Simulation summary

dimagnesium silicate (P-3m1), nitrogen substitutional on oxygen (site 2 of 2), on 1 of 24 sublattice sites
functional: DFT-r2SCAN
total magnetic moment per cell: 1 Bohr magnetons
largest atomic spin magnetic moment: 0.530 Bohr magnetons

Al3InO6 (Pc)
functional: SevenNet-0 (machine-learned potential)
Hill shear modulus: 98.31 GPa
polycrystalline Young's modulus (Hill): 252.5 GPa
ω$_{max}$(Γ) of the simulation cell: 714.8 cm⁻¹
mixing enthalpy with respect to Pbcn In$_2$O$_3$ and Pbcn Al$_2$O$_3$: 37.83 meV/atom
Poisson's ratio ν$_H$ in the Hill approximation: 0.284
v$_L$ (polycrystal): 7.968 km/s

ZrTiSi2 (P21/m), (010) surface, 5.6 Å film
functional: DFT-PBEsol
D(E) averaged from about 0.2 eV below to about 0.2 eV above E$_F$: 0.539 states/eV per atom

VCrCSi (R3m), Ta substituting for V, 25% Ta
functional: DFT-r2SCAN
D(E) averaged from about 0.4 eV below to about 0.4 eV above E$_F$: 0.513 states/eV per atom
spin polarization near E$_F$: 9.50 %
total magnetic moment per cell: 10.87 Bohr magnetons
largest atomic spin magnetic moment: 2.656 Bohr magnetons

Ag$_3$Zn (Cmmm), neutral silver vacancy (next to 10 Ag and 2 Zn), 32 atoms per supercell
functional: DFT-PBE
D(E) averaged from about 0.4 eV below to about 0.4 eV above E$_F$: 0.271 states/eV per atom

ordered W$_{0.5}$Mo$_{0.5}$Te$_2$ (P-3m1), antimony substitutional on tellurium (site 3 of 4), on 1 of 24 sublattice sites
functional: rVV10
substitution energy: 1.0 eV

ScYN$_2$ (P4/mmm)
functional: PET-MAD-S 1.6 (machine-learned potential)
Hill shear modulus: 135.5 GPa
polycrystalline Young's modulus (Hill): 317.9 GPa
mixing enthalpy with respect to Fm-3m ScN and Fm-3m YN: 103.1 meV/atom
Poisson's ratio ν$_H$ in the Hill approximation: 0.173
v$_L$ (polycrystal): 8.187 km/s
shear sound speed (polycrystalline): 5.148 km/s

ordered Al$_{0.25}$Ga$_{0.75}$N (Cm), (010) surface, t$_{film}$ = 4.8 Å
functional: DFT-PBE
surface energy σ: 1.9 J m-2

Sn$_3$GeSi$_8$ (P1)
functional: DFT-PBE
hole effective mass (harmonic mean over directions): 0.153 m0

SnCdO2, sheet
functional: DFT-r2SCAN
remark: doubtful
electron affinity χ: 3.6 eV

Zn$_2$HgCdSe$_3$S (Pm)
functional: DFT (LDA)
mixing enthalpy with respect to Pm CdHgZn$_2$S$_4$ and Pm CdHgZn$_2$Se$_4$: 15.31 meV/atom

AlGa$_2$Sb$_3$ (Imm2), (010) surface, t$_{film}$ = 13.0 Å
functional: PBE+D3
ionisation energy: 4.6 eV

cadmium germanium nitride (R3m), indium substitutional on cadmium, on 1 of 7 sublattice sites
functional: DFT-r2SCAN
D(E) averaged from about 0.4 eV below to about 0.4 eV above E$_F$: 0.063 states/eV per atom

alpha-trisilicon tetranitride, oxygen substitutional on nitrogen (site 2 of 4), on 1 of 16 sublattice sites
functional: DFT-PBE
unit-cell edge length a: 7.905 Å
lattice parameter c: 5.660 Å
⟨d⟩ from the doped site to its 3 NNs: 1.840 Å
relative change in mean atomic volume: 1.506 %

boron thiophosphate (I222), neutral phosphorus-on-sulfur antisite defect, 36-atom supercell at +2.4% equibiaxial strain parallel to (001), pure elements as reservoirs
functional: PBEsol+D3(BJ)
remark: doubtful: it includes the strain energy of another functional's geometry
formation enthalpy: 2.0 eV

niobyl arsenate (P4/nmm)
functional: DFT (LDA)
formation energy from the elements: -2.2 eV atom⁻¹

ordered GaP$_{0.5}$Sb$_{0.5}$, (11-20) slab, ~8 Å thick, outermost Sb replaced by Bi
functional: DFT (LDA)
electron affinity χ: 4.0 eV

Zr2N2ClBr, sheet
functional: DFT-PBE
unit-cell edge length a: 3.647 Å
geometric thickness (center to center of the outermost atoms): 6.410 Å

SiCO4 (C2221), (110) surface, 13.5 Å film
functional: DFT-r2SCAN
remark: doubtful: it includes the strain energy of another functional's geometry
surface energy σ: 0.2 J m-2

manganese monoselenide, (001) slab, ~10 Å thick, outermost Mn replaced by Fe
functional: DFT (LDA)
remark: doubtful
D(E) averaged from about 0.2 eV below to about 0.2 eV above E$_F$: 1.367 states/eV per atom
spin polarization near E$_F$: -58.29 %
largest atomic spin magnetic moment: 3.333 Bohr magnetons

TiZrHfN$_3$ (P3m1), fluorine substitutional on nitrogen (site 4 of 6), 5.56% F-doped
functional: DFT-PBE
D(E) averaged from about 0.4 eV below to about 0.4 eV above E$_F$: 0.355 states/eV per atom

cubic sodium monosulfide, (111) surface, t$_{film}$ = 15.1 Å
functional: LAK
electron affinity χ: 1.3 eV

NaPdPSe4 (No. 69), neutral P_Pd defect, 28-atom cell
functional: DFT-PBEsol
remark: doubtful: the moment doesn't fit the electron count, so bands are partly filled on this k-mesh
total magnetic moment per cell: 0.778 Bohr magnetons
largest atomic spin magnetic moment: 0.155 Bohr magnetons

Sn$_3$ZrAsTe$_7$ (Cm), far configuration
functional: DFT-PBE
remark: doubtful: it includes the strain energy of another functional's geometry
pair interaction energy (negative = attractive): 0.164 eV